Calculated properties

According to MACE-MPA-0 (machine-learned potential), Ga2GeSiO7 [Cm] has a lowest zone-centre optic mode frequency (negative when imaginary) of -34.38 cm⁻¹.